Computed values

Formula	Symmetry	System	Functional	out-of-plane strain normal to (001) [%]
NiCu₄Zn₅	P4/mmm	+0.8% equibiaxial strain in (001)	PBE	-1.168
anatase hafnia	I4₁/amd	-1% equibiaxial strain in (001)	PBE	1.277
rutile WO2	P42/mnm	-1.5% biaxial strain in the (001) plane	LDA	1.101
BiSb₃Se₃Te₃	R3m	-1.5% equibiaxial strain in (001)	r²SCAN+D3(BJ)	1.596
MnFeNi₆	P4/mmm	+1% equibiaxial strain in (001)	PBEsol	-1.114
BiFeO₃ (bismuth ferrite)	P4mm	-0.8% equibiaxial strain in (001)	rev-vdW-DF2	1.006
Fe₂Co₃Ni₃	P-4m2	-0.5% equibiaxial strain in (001)	LDA	0.600
kesterite-type copper magnesium tin sulfide	-	+3% equibiaxial strain in (001)	PBE	-3.858
V₆PtPd	P4/mmm	-0.5% equibiaxial strain in (001)	PBE	0.745
Ba₂Mn₂Sb₃Bi	I4mm	+3% equibiaxial strain in (001)	PBE	-2.677
GeSiS₄	I-4	+1% equibiaxial strain in (001)	PBEsol	-1.104
TiVO₄	I-4m2	+2.4% equibiaxial strain in (001)	PBE	-3.329